Simulation summary

monoclinic ordered Cd<sub>0.5</sub>Zn<sub>0.5</sub>Te in Cm, monoclinic by HSE06 => atomic volume 32 Å³/atom
rhombohedral VN<sub>2</sub>S<sub>6</sub> in R3, rhombohedral, +1.5% biaxial strain in the (0001) plane by r²SCAN+D3(BJ) => atomic volume 18 Å³/atom
tetragonal ordered Cd<sub>0.5</sub>Zn<sub>0.5</sub>S in P-4m2, tetragonal, +1.6% uniaxial strain along [001] by r2SCAN => atomic volume 22 Å³/atom
monoclinic InGa<sub>5</sub>Te<sub>3</sub>Se<sub>3</sub> in Cm, monoclinic by PET-OMAD-S+D3(BJ) (machine-learned potential) => atomic volume 26 Å³/atom